{"formula": "Li5BO4", "sg": "I41/amd", "xc": "r2SCAN+rVV10", "E_form [eV/atom]": -1.99}